DFT results

- rhombohedral Ni3Cu2Se8 in No. 166: r²SCAN density 6.39 g/cm³, energy above competing phases 103 meV/atom, cohesive energy 3.41 eV/atom, states at Fermi level 0.65 per eV per atom
- orthorhombic GaTi2Ge3 in No. 38: r²SCAN density 6.69 g/cm³, energy above competing phases 4 meV/atom, cohesive energy 4.43 eV/atom, states at Fermi level 0.31 per eV per atom